DFT results

cubic NiSi2 (nickel disilicide) in No. 225, substrate-free layer, 0.62 nm thick, parallel to the (111) plane, 6 atomic layers thick, terminated on each side by Si 0.78 Å above the next Ni plane before relaxation, current in the [10-1] direction at 300 K
functional: r2SCAN
remark: not checked against measurements; magnetic here, unlike the bulk, perhaps spuriously; another spin state competes
ballistic conductance per width: 4.48 G₀/nm
ballistic conductance per cross-sectional area: 0.559 ×10¹⁵ S/m²
ratio to the bulk's ballistic conductance per area: 1.01
share of the ballistic conductance in the majority spin channel: 65 %

cubic Cu (copper) in No. 225, substrate-free layer, 1.07 nm thick, parallel to the (100) plane, 6 atomic layers thick, top surface covered by an ordered chlorine overlayer at 7.8 atoms nm⁻², T = 300 K, current ∥ [011]
functional: PBEsol on rescaled r2SCAN geometries
remark: not checked against measurements
ballistic conductance per width: 9.25 G₀/nm
ballistic conductance per cross-sectional area: 0.670 ×10¹⁵ S/m²
ratio to the bulk's ballistic conductance per area: 0.567
ratio to the bulk's conductivity (at the same constant relaxation time): 0.465
ratio to the clean film's ballistic conductance (along the same crystal direction): 0.583

WC in P-6m2, free-standing 3.03 nm thick (10-10) film, 24 atomic layers, unlike faces with the top one C-terminated, 300 K, current along [0001]
functional: r2SCAN
remark: not checked against measurements; magnetic here, unlike the bulk, perhaps spuriously; functionals differ widely on its moments; another spin state competes
ballistic conductance per width: 14.0 G₀/nm
ballistic conductance per cross-sectional area: 0.359 ×10¹⁵ S/m²
ratio to the bulk's ballistic conductance per area: 1.62
ratio to the bulk's conductivity (at the same constant relaxation time): 1.37
share of the ballistic conductance in the majority spin channel: 48 %

cubic Co (cobalt) in No. 225, substrate-free layer, 3 nm thick, parallel to the (111) plane, 15-monolayer film, J ∥ [10-1], 300 K
functional: PBEsol
remark: not checked against measurements
ballistic conductance per width: 50.5 G₀/nm
ballistic conductance per cross-sectional area: 1.31 ×10¹⁵ S/m²
ratio to the bulk's ballistic conductance per area: 0.785
ratio to the bulk's conductivity (at the same constant relaxation time): 0.780
share of the ballistic conductance in the majority spin channel: 39 %